Simulation summary

compound	symmetry	case	theory	result
Zn3Au4Sc	P4/mmm	-	N12	D(E) averaged from about 0.2 eV below to about 0.2 eV above E_F 0.354 states/eV per atom
RuMoVTa	P4mm	biaxial ε_∥ = +1%, (100) plane	HSE06	D(E) averaged from about 0.2 eV below to about 0.2 eV above E_F 0.252 states/eV per atom; Fermi velocity averaged over the Fermi surface 4.670 10⁵ m/s; elastic strain energy 5.087 meV atom⁻¹; mean in-plane normal stress in the tension-positive convention 5.409 GPa
IrTaGe	P-6m2	-	r²SCAN	D(E) averaged from about 0.2 eV below to about 0.2 eV above E_F 0.233 states/eV per atom; Drude plasma energy ħω_p averaged over directions 3.642 eV; Drude plasma frequency for light polarized in the basal plane 3.836 eV; free-carrier plasma energy in the c direction 3.218 eV; direction-averaged ρλ 23.67 10⁻¹⁶ Ω m²; basal-plane resistivity scaling figure of merit (ρ_0λ) 22.58 10⁻¹⁶ Ω m²
Al5AgTi4	P4/mmm	same cell size and shape as Ni4AgAl5	HSE03	D(E) averaged from about 0.2 eV below to about 0.2 eV above E_F 0.470 states/eV per atom
La4O	Pm-3m	biaxial ε_∥ = -2.4%, (110) plane	r²SCAN	D(E) averaged from about 0.2 eV below to about 0.2 eV above E_F 1.040 states/eV per atom; elastic strain energy 10.86 meV atom⁻¹; mean in-plane normal stress in the tension-positive convention -2.535 GPa
AgCu2	Cmcm	-	r²SCAN	D(E) averaged from about 0.2 eV below to about 0.2 eV above E_F 0.306 states/eV per atom; Drude plasma energy ħω_p averaged over directions 8.444 eV; direction-averaged ρλ 7.825 10⁻¹⁶ Ω m²
FeSi	Pm-3m	+2% biaxial strain in the (111) plane, other dimensions held	rev-vdW-DF2	D(E) averaged from about 0.2 eV below to about 0.2 eV above E_F 0.372 states/eV per atom; elastic strain energy 12.47 meV atom⁻¹; mean in-plane normal stress in the tension-positive convention 9.286 GPa
As3Se2	R-3m	-	BEEF-vdW	D(E) averaged from about 0.2 eV below to about 0.2 eV above E_F 0.503 states/eV per atom
L12 Ni3Sn	Pm-3m	-	AM05	D(E) averaged from about 0.2 eV below to about 0.2 eV above E_F 0.697 states/eV per atom; Fermi velocity averaged over the Fermi surface 1.517 10⁵ m/s
SnTi2Te6	P-31m	-	r²SCAN+D3(BJ)	D(E) averaged from about 0.2 eV below to about 0.2 eV above E_F 0.541 states/eV per atom
V2AuCu	P4mm	-	SOGGA11	D(E) averaged from about 0.2 eV below to about 0.2 eV above E_F 1.416 states/eV per atom; Fermi velocity averaged over the Fermi surface 1.971 10⁵ m/s; Drude plasma energy ħω_p averaged over directions 3.957 eV; Drude plasma frequency for light polarized in the basal plane 4.264 eV; free-carrier plasma energy in the c direction 3.257 eV; direction-averaged ρλ 8.434 10⁻¹⁶ Ω m²
L12 Ir3Nb	-	-	optB88-vdW	D(E) averaged from about 0.2 eV below to about 0.2 eV above E_F 0.415 states/eV per atom; Fermi velocity averaged over the Fermi surface 6.122 10⁵ m/s